First-principles data

compound & case & functional & remark & kinematic minimum of the He ion energy for producing the threshold recoil [eV] & kinematic minimum of the Ne ion energy for producing the threshold recoil [eV] & kinematic minimum of the Ar ion energy for producing the threshold recoil [eV] & kinematic minimum of the Kr ion energy for producing the threshold recoil [eV] & kinematic minimum of the Xe ion energy for producing the threshold recoil [eV] & electron beam energy at the knock-on threshold [keV] \\
\hline
clean Al(110) surface after addition of 8.9 Br/nm² & recoil ejection of Br from the surface, PKA: outermost Br with 1 Br–Al bond to the surface, direction: outward normal, cell: 0.90 nm², temperature: 0 K & r²SCAN molecular dynamics & this method missed its lab check on differences between elements' cohesive energies; from the kinematics of one elastic head-on hit from behind, so not a sputtering threshold & 14.5 & 4.09 & 2.97 & 2.64 & 2.80 & 88.4 \\
initially bare W(110), then modified (added O: 21.2 per nm²) & recoil ejection of O from the surface, kick along the outward normal to the O atom, which has 1 O-W bond to the surface and is outermost, 0.85 nm² cell at 0 K & r²SCAN molecular dynamics & this method missed its lab check on differences between elements' cohesive energies; from the kinematics of one elastic head-on hit from behind, so not a sputtering threshold & 14.0 & 9.06 & 10.9 & 16.6 & 23.1 & 61.5 \\
GaN(0001):OH(0.75 ML)+H2O(0.25 ML) on top Ga atoms & recoil ejection of N from the surface, nitrogen at a depth of 2.95 Å from the slab's highest atom, attached through 4 N–Ga bonds, recoiling perpendicularly outward, 0 K, 1.05 nm² cell & r²SCAN molecular dynamics & not checked against measurements; from the kinematics of one elastic head-on hit from behind, so not a sputtering threshold & 16.8 & 12.0 & 15.1 & 23.7 & 33.4 & 69.6 \\